First-principles data

SevenNet-l3i5 (machine-learned potential) gives Zr$_{2}$RhNi$_{6}$ (C2/m, monoclinic) a cell volume per atom of 13.6 Å³ per atom.

PBEsol predicts that neutral Rh on the Mn site (Rh$_{\mathrm{Mn}}$) in Ca$_{2}$MnRh$_{3}$ (R-3m, rhombohedral) (supercell size: 36 atoms, reference: pure elements) has a formation energy of -0.38 eV.

PET-OMat-S (machine-learned potential) predicts that NiB (Pnma, orthorhombic) has a bulk modulus of 255 GPa.

LDA predicts that neutral Sn on the Bi site (Sn$_{\mathrm{Bi}}$) in InSnBi (P3m1, trigonal) (supercell size: 27 atoms, reference: pure elements) (remark: doubtful: it includes the strain energy of another functional's geometry) has a formation energy of 0.00 eV.

HSE06 gives O on the N site (O$_{\mathrm{N}}$) in In$_{3}$Ga$_{3}$N$_{2}$As$_{4}$ (Cm, monoclinic) (1 out of 6) a calculated gap between the highest occupied and lowest unoccupied levels of 0.000 eV.

HSE06 predicts that the (110) surface of RuCuZn$_{2}$ (Fm-3m, cubic) (4.2 Å thick) (remark: doubtful) has a vacuum work function of 4.29 eV.

r2SCAN gives the (001) surface of WRh$_{3}$ (Pmmn, orthorhombic) (9.5 Å thick) a mean nearest-neighbour distance of 2.636 Å, an extent of the slab's atomic coordinates along the surface normal of 7.750 Å and a smallest interatomic separation of 2.618 Å.

PET-OMat-S (machine-learned potential) predicts that Si on the Ga site (Si$_{\mathrm{Ga}}$) (next to 4 Sb) in Ga$_{5}$PSb$_{4}$ (I-4, tetragonal) (1 out of 20) has a substitutional energy of 0.86 eV.

PBEsol+DMFT gives the (110) surface of Mg$_{13}$Mn (C2/m, monoclinic) (14.2 Å thick) (remark: not the ground state) a maximum long-time d-shell magnetic moment in the paramagnetic phase of 3.100 μ_B and a highest instantaneous on-site magnetic moment of the d electrons of 3.273 μ_B.

PBEsol gives Co substituting for Mn in Li2MnBr5 (Cm) (1 in 4) (remark: doubtful) a calculated width of the largest electronic gap close to E$_{F}$ of 0.266 eV.

PET-OMat-S (machine-learned potential) gives Be on the Mg site (Be$_{\mathrm{Mg}}$) (next to 1 S and 3 Se) in MgCdSSe (Cm, monoclinic) (1 out of 8) a substitutional energy of 1.14 eV.

MACE-MPA-0 (machine-learned potential) gives Li on the Al site (Li$_{\mathrm{Al}}$) in Co$_{2}$AlSi$_{2}$ (P-3m1, trigonal) (1 out of 6) a substitutional energy of 0.99 eV.